formula	space group	system	method	ionization potential [eV]
MgSnO2	Ama2	(100) surface, 14.5 Å film	HSE	4.91
RbKNaSb	F-43m	(110) surface, 8.6 Å film	TASK	1.68